Computed values

Calculations on a crystalline W3AlC4 gate on amorphous ZrO2, interfacial oxygen 4.5 nm⁻² with r²SCAN with HSE06 band edges (remark: a learned potential made the glass; doubtful) yield a p-SBH of 4.097 eV.
Calculations on a NiSi/Si(100) Schottky junction, with interfacial Be with r²SCAN with HSE06 band edges (remark: this method failed its lab check) yield an n-SBH of 0.58 eV and a p-SBH of 0.54 eV.
With r²SCAN+rVV10 with HSE06 band edges, we obtain for Bi2Se3O10(100)/SrCaGe(001) a VBM of Bi2Se3O10 relative to SrCaGe of -3.49 eV.
Calculations on amorphous P2Zr2O9/GaAs with r²SCAN with hybrid band edges (remark: a learned potential made the glass; this method failed its lab check) yield a conduction-edge offset (P2Zr2O9 minus GaAs) of 2.627 eV and a valence-edge offset (barrier for holes from GaAs into P2Zr2O9) of 3.757 eV.
With r²SCAN+rVV10, we obtain for a film of ZnSe(110) on AlInP2(112) [zincblende (110)], lattice match 2 an interfacial work of separation of 1.53 J/m^2, a closest atomic contact across the interface of 2.32 Å and an interface dipole Δ of 0.05 eV.
Calculations on a film of CuAl2(101) on NiSb2(010) with r²SCAN+rVV10 yield an interfacial work of separation of 1.59 J/m^2, a minimum distance across the interface d_min of 2.44 Å and a ΔΦ (CuAl2 relative to NiSb2) of -0.11 eV.
Calculations on Fm-3m Ca(111) on P-3m1 Li2CeN2(0001) with r²SCAN+rVV10 (remark: this method failed a lab check: work of separation) yield an interfacial work of separation of 0.34 J/m^2.
Calculations on the KTaO3–SrTi0.5Hf0.5O3 heterointerface grown on KTaO3(001) with a dielectric-dependent hybrid + spin-orbit coupling yield a VBM of KTaO3 relative to SrTi0.5Hf0.5O3 of 0.111 eV, a calculated E_g(KTaO3) of 3.775 eV and a calculated E_g(SrTi0.5Hf0.5O3) of 4.735 eV.
With r²SCAN+rVV10, we obtain for a film of PaN(100) on ZnAs2(100) a minimum distance across the interface d_min of 2.07 Å and an interface dipole Δ of -1.12 eV.
Calculations on an Y3Si5/GaP(100) Schottky junction with r²SCAN with HSE06 band edges (remark: this method failed a lab check: a barrier's change between two contacts on one III–V crystal; this method failed a lab check: a barrier's change between two nitrides or other such compounds on Si or Ge) yield an n-SBH of 1.05 eV and a p-SBH of 1.19 eV.
With r²SCAN+rVV10 with HSE06 band edges, we obtain for Fm-3m YN(100) on P63mc CdS(11-20) a VBM of YN relative to CdS of 0.59 eV and a CBM of YN relative to CdS of -0.53 eV.
Calculations on a V3Ir/AlN(10-10) Schottky junction with r2SCAN meta-GGA yield an interfacial energy of 2.30 J/m^2.